Computed values

formula & space group & system & theory & remark & isotropic ²⁷Al HFCC [MHz] & axial part b of the aluminum-27 hyperfine interaction (A∥ = A$_{iso}$ + 2b) [MHz] \\
\hline
wurtzite AlN & P63mc & Ge on Al's site next to Si on Al's site, charge -1, spin 1/2, about Cs symmetry, nucleus: Al with 4 N at 1.87 to 1.92 Å, 2.86 Å from the atom with the most spin, mean of 2 alike & PBEsol on HSE06 geometries & this charge is never the stable one; the isotropic part lacks core polarization & 0.15 & 3.37 \\